Computed values

When BaPbZr₂O₆ (space group P4/mmm) (at 3 GPa) is calculated with DFT-PBEsol, the lattice constant a is 4.144 Å, the lattice constant c is 8.282 Å, the density is 7.274 g/cm³, the mean distance to the nearest neighbour is 2.238 Å, the shortest distance from O to its first shell of neighbours is 2.049 Å and the longest distance from O to its first shell of neighbours is 2.092 Å. When CdI2-type RhTe₂ (+1.2% biaxial strain in the (0001) plane) is calculated with PET-MAD-S 1.6 (machine-learned potential), the lowest optical phonon at the zone centre (negative if imaginary) is 102.7 cm⁻¹. When MgZn5O6 (space group Cm) (-2.4% biaxial strain in the (001) plane) is calculated with rigid-ion Morse (force field), the volume is 11.5 Å³/atom. When Li2CoTiO4 (space group P-1) is calculated with LDA+U (remark: doubtful: it includes the strain energy of another functional's geometry), the energy relative to the C2/m order is 52.44 meV/atom. When Pb₃Ti₂SnO₉ (space group Pm) is calculated with DFT-PBE, the calculated band gap is 2.04 eV. We ran DFT-PBE on Ba2LaSbO6 (space group Fm-3m) and found that its volume is 16.7 Å³/atom. We ran DFT-PBE on TiMo2 (space group I4/mmm) and found that its elastic constant C33 is 318.5 GPa, its elastic constant C44 is 68.89 GPa, its Drude plasma energy (mean over directions) is 6.114 eV, its Drude plasma energy (in the basal plane) is 6.813 eV, its Drude plasma energy (along c) is 4.397 eV and its resistivity times mean free path, ρλ (mean over directions) is 7.698 10⁻¹⁶ Ω m². When Ba₂MnCrO₆ (space group P4/mmm) is calculated with revPBE, the calculated band gap is 0.00 eV. When Ga₃NO₃ (space group R3̄m) (+1% uniaxial strain along [11-20]) is calculated with GFN1-xTB (tight binding), the energy relative to the unstrained cell is 0.592 meV/atom and the uniaxial stress, positive in tension is 1.654 GPa. We ran PBE+D3(BJ) on HgZnSbI (space group P3m1) (on the lattice of HgZnAsI) and found that its density of states within about 0.2 eV of the Fermi level is 0.119 states/eV per atom. When Co₂Cu (space group P3̄m1) (-2% biaxial strain in the (0001) plane) is calculated with MEAM (force field), the energy relative to the unstrained cell is 9.853 meV/atom and the mean in-plane stress, positive in tension is -7.250 GPa. We ran DFT-PBE on Pb2SnTiO6 (space group Fm-3m) and found that its mean electron effective mass is 0.29 m_e. When Hf3Nb3Al2C4 (space group P3m1) is calculated with r²SCAN+rVV10, the density of states within about 0.4 eV of the Fermi level is 0.305 states/eV per atom. When TiPtSi (space group F4̄3m) is calculated with revPBE, the volume is 17.4 Å³/atom. When RuNi (space group P4/nmm) is calculated with DFT-PBEsol, the density of states within about 0.2 eV of the Fermi level is 1.367 states/eV per atom and the mean Fermi velocity is 3.343 10⁵ m/s. We ran revPBE on In₂AlGaO₆ (space group R3) (-2% biaxial strain in the (0001) plane) and found that its calculated smallest direct gap is 2.251 eV. We ran PBE0@PBE on orthorhombic-I HfO₂ (space group Pbca) and found that its calculated band gap is 6.58 eV. In experiments on HfO2 (phase not stated), the band gap is 5.8 eV (approximate). We ran DFT-PBEsol on ZrSi₅N₈ (space group Pm) and found that its density is 3.552 g/cm³, its mean distance to the nearest neighbour is 1.753 Å, its lattice constant a is 7.776 Å, its lattice constant b is 2.987 Å, its lattice constant c is 7.823 Å and its β of the conventional cell is 117.8 °. When Ta₂V₂CN₃ (space group P6̄m2) is calculated with PET-OMAD-S (machine-learned potential), the volume is 9.7 Å³/atom. When LuGa₂AlO₆ (space group R3) is calculated with DFT-PBE, the volume is 10.5 Å³/atom. When Mn₃AgN (space group P4̄m2) is calculated with MACE-MPA-0 (machine-learned potential) (remark: doubtful), the formation energy is -0.12 eV/atom. We ran DFT-PBEsol on Si₂N₂O (space group Cmc2₁) (+1% uniaxial strain along [001]) and found that its calculated smallest direct gap is 4.863 eV. When orthorhombic tridymite (SiO₂) (space group C222₁) (+3% uniaxial strain along [010], other dimensions held) is calculated with DFT-PBEsol (remark: doubtful), the hole mass (harmonic mean over directions) is 3.485 m_e. We ran PET-MAD-S 1.6 (machine-learned potential) on K2CdZnBi2 (space group P-6m2) and found that its formation energy is -0.39 eV/atom.